Computed values

MgZnSe₂ in P-4m2, antisite Zn on the Se sublattice; DD-RSH-CAM (remark: further charges may be stable); (4+/2+) transition level above the valence band: 0.80 eV; (4+/2+) transition level below the conduction band: 2.93 eV; (2+/+) double donor level above the valence band: 2.20 eV; (2+/+) double donor level below the conduction band: 1.52 eV; (+/0) donor level above the valence band: 2.53 eV; (+/0) donor level below the conduction band: 1.19 eV
Mn₅Co₆Ga in Cmmm, (0 1 0) surface, top layer Mn₂Co₂, then Mn₂Co₂ and, on the other side, top layer MnCo₂Ga, then Mn₂Co₂; r2SCAN; γ_avg: 2.18 J/m²; azimuthally averaged mean surface stress (tensile > 0): -0.9 N/m
Cu₂Cr₃TaS₈ in R-3m, (10-11) surface, top layer Cu, then 4 S; r2SCAN; work function: 6.04 eV
Ga2ZrI6 in R-3; r2SCAN+rVV10; computed bandgap energy: 1.25 eV
Cu2InAlS4 in I-4, Mg on In's site, in the growth that favours it most; r2SCAN with HSE06 band edges; defect formation energy at the valence band maximum (q = 0): 0.96 eV; defect formation energy at the valence band maximum (q = -1): 1.10 eV
BiCrO₄F in C2/m, (1 1 0) surface, top layer half a layer of O, then half a layer of O and Cr; r2SCAN; computed energy gap at the surface: 2.00 eV
Ti₂Mn₂CoIrSi₂ in P-4m2, (1 0 0) surface, top layer TiMnIrSi, then TiMnCoSi, from the bulk band edges; HSE06; CBM depth below vacuum: 3.47 eV
CuMnInTe₃ in Cm, (0 1 0) surface, top layer CuMnInTe₃, then CuMnInTe₃; r2SCAN+rVV10; local magnetic moment of the topmost Mn atoms: 4.36 μ_B
TbIrSi3 in I4mm, (101) surface, ending in Tb over Si and, on the other side, ending in Si over Si and Ir; r2SCAN; γ_avg: 1.40 J/m²; azimuthally averaged mean surface stress (tensile > 0): 1.5 N/m
Mg2HgS3 in Fdd2, Li on Mg's site, site 16b at 0.0 0.17 0.5; r2SCAN with HSE06 band edges; (+/0) donor level above the valence band: 0.56 eV; (+/0) donor level below the conduction band: 2.18 eV; (0/-) acceptor level above the valence band: 0.58 eV; (0/-) acceptor level below the conduction band: 2.17 eV
Ta₄WMn in P4/mmm, (1 0 0) surface, top layer half a layer of Ta₂Mn, then Ta₂W; r2SCAN; γ_surf: 3.33 J/m²
HgCdSeS in R3m, self-trapped hole; r2SCAN+rVV10 (remark: no self-trapped carrier was found); polaron self-trapping energy: 0.00 eV
La4SiO8 in Pnma, Zr on La's site, site 4c at 0.01 0.25 0.01; HSE06; (2-/3-) triple acceptor level above the valence band: 5.60 eV; (2-/3-) triple acceptor level below the conduction band: 0.10 eV
PtSnS4 in P2/m, (001) surface, ending in S over S and PtSn, from the bulk band edges; r2SCAN+rVV10; CBM depth below vacuum: 5.08 eV
BaPdGe3 in I4mm, neutral Ba vacancy, Ba-rich; r2SCAN; defect formation energy (no ionic relaxation): 4.02 eV; ΔM_net: 0.0 μ_B
Ru3Al2Si3 in P-1, interstitial Si, in the growth that favours it most; r2SCAN with HSE06 band edges (remark: further charges may be stable); defect formation energy at the valence band maximum (q = +2): 3.21 eV; defect formation energy at the valence band maximum (q = 0): 4.20 eV